Computed values

Sc2IrPd3Sn4 in P-4m2, no. 115 by DFT (r2SCAN) => Bader partial charge averaged over Sc sites 1.60 e, Bader partial charge averaged over Ir sites -1.27 e, Bader partial charge averaged over Pd sites -0.93 e, Bader partial charge averaged over Sn sites 0.21 e
Sc5IrPt2 in Pbam, no. 55 by DFT (r2SCAN) => imaginary dielectric function ε_2 (interband only) at 0.5 eV 58, imaginary dielectric function ε_2 (interband only) at 0.75 eV 39, imaginary dielectric function ε_2 (interband only) at 1 eV 30, imaginary dielectric function ε_2 (interband only) at 1.25 eV 28, imaginary dielectric function ε_2 (interband only) at 1.5 eV 26, imaginary dielectric function ε_2 (interband only) at 2 eV 17
dichromium carbide in P-31m, no. 162 by DFT (r2SCAN) => real relative permittivity (n² − k²) at 633 nm 5.7, ε_2 at 633 nm 30
Pd7Au in Fm-3m, no. 225, 197Au Mössbauer resonance by DFT (r2SCAN) => Au Mössbauer ΔE_Q 0.00 mm/s